mBEEF gives copper metasilicate in #51 (biaxial ε_∥ = -0.8%, (001) plane) (remark: not the ground state; doubtful) a harmonic average of the effective mass of holes over crystal directions of 2.127 m_e.

DFT-r2SCAN predicts that WMoSi3C5 in #160 (biaxial ε_∥ = -3%, (0001) plane) has a near-Fermi-level density of states (DOS, window half-width ≈ 0.2 eV) of 0.358 states/eV per atom, an energy relative to the unstrained structure of 35.03 meV per atom and a mean biaxial stress (tension positive) of -17.14 GPa.

DFT-r2SCAN predicts that CdBiAsO5 in #2 (biaxial ε_∥ = +1.5%, (001) plane) has a maximum distance from O to its first-shell neighbors of 2.455 angstrom and an out-of-plane strain normal to (001) of -0.897 %.

DFT-PBEsol predicts that Zr27O49 in #156 (biaxial ε_∥ = +1.6%, (11-20) plane) has a volume of 12 Å³/atom.

HISS gives Al2ZrO5 in #63 a computed direct band gap of 7.589 eV, a harmonic average of the effective mass of holes over crystal directions of 1.093 m_e, a VRH shear modulus G of 81.40 GPa, an E_VRH of 212.1 GPa, a polycrystalline Poisson's ratio ν (Hill average) of 0.303 and an aggregate compressional wave velocity V_P of 8.233 km s⁻¹.

vdW-DF2 gives Hf2TiIrO8 in #12 (remark: doubtful: it includes the strain energy of another functional's geometry) a ΔH_f of -3.0 eV atom⁻¹.

DFT-PBEsol predicts that Sr4PbSe5 in #139 has a ΔH_f of -1.8 eV atom⁻¹.

Stillinger-Weber (force field) predicts that HgCdSeTe in Pmn21 has a lowest ω_opt(Γ) (< 0 if imaginary) of 44.11 1/cm.

DFT-PBEsol gives carbon in #12 (uniaxially strained by +0.5% along [100]) a harmonic average of the effective mass of holes over crystal directions of 0.531 m_e, an energy relative to the unstrained structure of 0.503 meV per atom and an applied uniaxial stress (σ > 0 for tension) of 5.642 GPa. In the lab, unstrained C (diamond, Fd-3m) shows a hole mass of 1.1 m_e (300 K).

evGW0@r2SCAN gives BaSr2Sc2O6 in #139 a computed direct band gap of 3.393 eV.

DFT (LDA) predicts that Sc3Rh2Pt in #123 (biaxial ε_∥ = -2%, (001) plane) (remark: doubtful: the k-mesh, or the interpolation on it, may be too coarse) has a near-Fermi-level density of states (DOS, window half-width ≈ 0.2 eV) of 0.427 states/eV per atom, an energy relative to the unstrained structure of 10.19 meV per atom and a mean biaxial stress (tension positive) of -4.233 GPa.

DFT-HSE06 predicts that Ta4Ir5Bi5 in #82 (lattice fixed to that of Ta4Ir5Sb5) has a computed direct band gap of 1.899 eV.